Computed values

Within r2SCAN+rVV10, triclinic IrAg2NaBr8 (space group P-1) is found to have a volume per atom of 26.7 Å^3/atom.
Within r2SCAN with HSE06 band edges, Ba vacancy in Ba2LaAg5S6 (space group C2/m) (in the growth that favours it most) (remark: further charges may be stable) is found to have a defect formation energy at mid-gap of 0.31 eV.
Within r2SCAN with HSE06 band edges, N at the O position in orthorhombic CaGaO4B (space group Ccc2) (Wyckoff position 8d at (0.2, 0.36, 0.32)) is found to have a number of unpaired spins in charge state +3 of 0.00, a number of unpaired spins in charge state +2 of 1, a number of unpaired spins in charge state +1 of 0.00, a number of unpaired spins in charge state 0 of 1 and a number of unpaired spins in charge state -1 of 0.00.
A (010) slab of monoclinic TiMnO4 (space group P2_1/c) (terminated by 2 O, with MnTi beneath) was studied in r2SCAN+U, where its perpendicular relaxation of the outermost oxygen atoms away from the slab's central plane equals 0.03 Å.
The (100) surface of Ba2CoWO6 (space group Fm-3m) (ending in CoWO4 over O, from the bulk band edges) was studied in r2SCAN+U, where its CBM depth below vacuum equals 3.57 eV.
Within HSE, a pair made of Y at the Hf position and Ti at the Hf position in ferroelectric orthorhombic HfO2 (remark: shallow levels aren't counted) is found to have a most negative stable charge state of -3 e.
Within HSE, a missing Sb atom in monoclinic Al2GaSb3 (space group Cc) (crystallographic site 4a located at 0.12, 0.08, 0.37) (remark: further charges may be stable) is found to have a (3+/+) level relative to the valence band maximum of 0.01 eV, a (3+/+) level's depth below the conduction band minimum of 1.57 eV, a (+/-) level relative to the valence band maximum of 0.57 eV, a (+/-) level's depth below the conduction band minimum of 1.01 eV, a (-/3-) level relative to the valence band maximum of 0.98 eV and a (-/3-) level's depth below the conduction band minimum of 0.60 eV.
A (100) slab of orthorhombic In2Sr5P6 (space group Pbam) (P-terminated, with Sr beneath, from the bulk band edges) was studied in HSE, where its VBM depth below vacuum equals 3.80 eV.
Cu in an interstitial position in antifluorite Na2S was studied in r2SCAN with HSE06 band edges, where its (2+/+) level relative to the valence band maximum equals 0.54 eV, its (2+/+) level's depth below the conduction band minimum equals 2.98 eV, its (+/-) level relative to the valence band maximum equals 3.18 eV and its (+/-) level's depth below the conduction band minimum equals 0.35 eV.
Zr at the Y position in tetragonal YBiP2O8 (space group I-4m2) (in the growth limit that most favours this defect) was studied in r2SCAN with HSE06 band edges, where its defect formation energy at mid-gap equals 0.75 eV.
Within r2SCAN+rVV10 with HSE06 band edges, Eu at the Hg position in tetragonal Sn2HgMgP4 (space group I-4) is found to have a ZPL (e⁻ capture at q = +1) of 0.94 eV, a reorganization energy for electron capture by the q = +1 defect of 0.06 eV, a luminescence band maximum for radiative capture of an electron by the defect with charge +1 of 0.88 eV and a FWHM at 300 K of the luminescence from electron capture by a centre of charge +1 of 0.13 eV.
Mg at the Ca position in orthorhombic Ca2Ge (space group Pnma) (growth environment most conducive to this defect, lattice site 4c (0.15, 0.25, 0.58)) was studied in r2SCAN with HSE06 band edges, where its defect formation energy at mid-gap equals 0.19 eV.
Within PBE0, B on Mg's site next to Ga on Mg's site in MgO (space group Fm-3m) (remark: B_Mg–Ga_Mg(-2) has rearranged away from the named sites) is found to have a binding energy Eb (energy cost of separating the pair) for B(Mg)^- + Ga(Mg)^- ⇌ (B(Mg)–Ga(Mg))^2- of 1.48 eV.
Within r2SCAN+rVV10, the (001) surface of CaLaSb4 (space group Cmmm) (ending in half a plane of Ca over 2 Sb) is found to have a work function Φ of 3.48 eV.
Within r²SCAN, a (101) slab of tetragonal Al2Mg9Sr (space group I4_1/amd) (Sr-terminated, with 2 Mg beneath) is found to have a work function Φ of 3.22 eV.
Within r²SCAN, the (001) surface of Ti6Mo2Zn (space group C2/m) (ending in Zn over Ti and, on the other side, ending in Ti over Ti and Ti) is found to have an average surface energy of 1.85 J m-2 and a directionally averaged mean tensile surface stress f of 1.2 N/m.